Calculated properties

| crystal | symmetry | system | theory | relaxation volume change ΔV_rel on pairing [Å3] | maximum host-atom displacement [Å] | Bader charge on H [e] | shortest H-Ir interatomic distance [Å] | Bader charge on N [e] | shortest N-Ir interatomic distance [Å] |
|---|---|---|---|---|---|---|---|---|---|
| iridium (Ir) | #225 | interstitial-interstitial H–N complex, 3.27 Å pair in a 108-site cell, first shells of 6 Ir for H and 4 Ir for N, 1 host atom common to both | r²SCAN | 0.2 | 0.24 | -0.01 | 1.84 | -0.85 | 1.91 |